Computed values

According to r²SCAN, AlGe3Ni4Sr2 (P-4m2) has a lattice constant a of 4.142 Å and a lattice constant c of 10.09 Å.
At the PBEsol level, Ga at the Co position (Ga(Co)) in Al4CoNi3 (C2/m) (1 in 4) shows a lattice constant a of 5.736 Å, a lattice constant b of 11.46 Å, a lattice constant c of 2.882 Å, a mean distance from the doped site to its 8 nearest neighbours of 2.584 Å and a change in volume per atom of 1.904 %.